DFT results

| Compound | Case | Functional | Remark | Final-state energy relative to the isolated neutral site and gas-phase HF [eV] |
|---|---|---|---|---|
| near-interface regular Zn–O bond, a-Al2O3 on a-InGaZn4O7 | 0.2 Å into the amorphous Al2O3 from interface 1, total charge 0, reaction: among the atoms of Zn-O + HF, a step that breaks Zn-O, O-H, O-Al, Al-O, Al-O, Al-O, Al-O and F-H and forms Ga-O, O-Al, O-Al, O-Al, Al-O, Al-F, Al-O, Al-O, Al-O, Al-F, Al-O and O-H | r²SCAN | one path at one site in one model; an end point may not be fully relaxed; the products have a lower arrangement; not checked against measurements | -0.29 |